| Compound | System | Method | Remark | Elastic stiffness C44 [GPa] | Elastic stiffness C55 [GPa] | Elastic stiffness C66 [GPa] |
|---|---|---|---|---|---|---|
| polar orthorhombic (Pca21) Hf0.5Zr0.5O2 with S on 3.12% of the anion sites | stress-free, one quasi-random Hf16Zr16O62S2 cell, single domain, axis 1 the long one and 3 along the polarization as counted from fluorite | r2SCAN+rVV10 | not checked against measurements | 79 | 94 | 131 |
| Pca2₁ ZrO₂ with 6.25% Ga on cation sites, compensated by vacancies on 1.56% of O sites | (001)-oriented film, ε = -3% (biaxial), one Zr₃₀Ga₂O₆₃ special quasirandom structure, monodomain, x1 along the long cell axis, x3 along P referenced to fluorite | DFT (LDA) | not checked against measurements | 72 | 77 | 127 |
| Pca2₁ ZrO₂ with 6.25% In on cation sites, compensated by vacancies on 1.56% of O sites | (111)-oriented film, ε = 0% (biaxial), one Zr₃₀In₂O₆₃ special quasirandom structure, monodomain, x1 along the long cell axis, x3 along P referenced to fluorite | DFT (r2SCAN) | not checked against measurements | 80 | 74 | 106 |
| Pca2₁ HfO₂ with 12.5% Nb on cation sites and 6.25% N on anion sites | fully relaxed (zero stress), one Hf₂₈Nb₄O₆₀N₄ SQS realization, single ferroelectric domain, Voigt axes 1 ∥ long lattice vector and 3 ∥ P counted from fluorite | r2SCAN+rVV10 | not checked against measurements | 95 | 96 | 139 |
| HfO₂ (Pca2₁) doped with Ce at 6.25% of the cation sublattice | fully relaxed (zero stress), one Hf₃₀Ce₂O₆₄ SQS realization, single ferroelectric domain, Voigt axes 1 ∥ long lattice vector and 3 ∥ P counted from fluorite | r2SCAN+rVV10 | not checked against measurements | 96 | 94 | 134 |
| Pca2₁ HfO₂ with 6.25% Gd on cation sites, compensated by vacancies on 1.56% of O sites | (111)-oriented film, ε = +1% (biaxial), one Hf₃₀Gd₂O₆₃ special quasirandom structure, monodomain, x1 along the long cell axis, x3 along P referenced to fluorite | DFT (LDA) | not checked against measurements | 86 | 81 | 119 |
| Pca2₁ Hf₀.₅Zr₀.₅O₂ with 6.25% La on cation sites, compensated by vacancies on 1.56% of O sites | (001)-oriented film, ε = -2% (biaxial), one Hf₁₅Zr₁₅La₂O₆₃ special quasirandom structure, monodomain, x1 along the long cell axis, x3 along P referenced to fluorite | DFT (r2SCAN) | not checked against measurements | 86 | 83 | 127 |
| HfO₂ (Pca2₁) doped with Si at 6.25% of the cation sublattice | fully relaxed (zero stress), one Hf₃₀Si₂O₆₄ SQS realization, single ferroelectric domain, Voigt axes 1 ∥ long lattice vector and 3 ∥ P counted from fluorite | DFT (LDA) | not checked against measurements | 85 | 63 | 109 |
| polar orthorhombic (Pca21) Hf0.5Zr0.5O2 with Ge on 6.25% of the cation sites | (111) film at +2% biaxial strain, one quasi-random Hf15Zr15Ge2O64 cell, single domain, axis 1 the long one and 3 along the polarization as counted from fluorite | DFT (LDA) | not checked against measurements | 79 | 47 | 97 |
| polar o-phase of Hf₀.₅Zr₀.₅O₂ (Pca2₁) | (101)-oriented film, ε = -1% (biaxial), one Hf₁₆Zr₁₆O₆₄ special quasirandom structure, monodomain, x1 along the long cell axis, x3 along P referenced to fluorite | DFT (r2SCAN) | not checked against measurements | 95 | 94 | 137 |
| Hf₀.₅Zr₀.₅O₂ (Pca2₁) doped with Ce at 6.25% of the cation sublattice | (001)-oriented film, ε = -2% (biaxial), one Hf₁₅Zr₁₅Ce₂O₆₄ special quasirandom structure, monodomain, x1 along the long cell axis, x3 along P referenced to fluorite | DFT-PBEsol | not checked against measurements | 86 | 93 | 137 |
| polar orthorhombic (Pca21) HfO2 with Y on 12.5% of the cation sites and F on 6.25% of the anion sites | stress-free, one quasi-random Hf28Y4O60F4 cell, single domain, axis 1 the long one and 3 along the polarization as counted from fluorite | DFT (r2SCAN) | not checked against measurements | 87 | 85 | 120 |
| polar orthorhombic (Pca21) Hf0.5Zr0.5O2 with Ba on 6.25% of the cation sites and compensating vacancies on 3.12% of the O sites | stress-free, one quasi-random Hf15Zr15Ba2O62 cell, single domain, axis 1 the long one and 3 along the polarization as counted from fluorite | hybrid DFT (HSE06) | not checked against measurements | 86 | 69 | 95 |
| polar orthorhombic (Pca21) Hf0.5Zr0.5O2 with Ba on 6.25% of the cation sites and compensating vacancies on 3.12% of the O sites | (001) film at +2% biaxial strain, one quasi-random Hf15Zr15Ba2O62 cell, single domain, axis 1 the long one and 3 along the polarization as counted from fluorite | r2SCAN+rVV10 | not checked against measurements | 79 | 60 | 80 |
| Pca2₁ ZrO₂ with 18.8% Yb on cation sites, compensated by vacancies on 4.69% of O sites | fully relaxed (zero stress), one Zr₂₆Yb₆O₆₁ SQS realization, single ferroelectric domain, Voigt axes 1 ∥ long lattice vector and 3 ∥ P counted from fluorite | r2SCAN+rVV10 | not checked against measurements; the polar phase is strongly distorted | 63 | 63 | 73 |
| polar orthorhombic (Pca21) ZrO2 with Ce on 12.5% of the cation sites | (111) film at +2% biaxial strain, one quasi-random Zr28Ce4O64 cell, single domain, axis 1 the long one and 3 along the polarization as counted from fluorite | DFT (LDA) | not checked against measurements | 74 | 64 | 94 |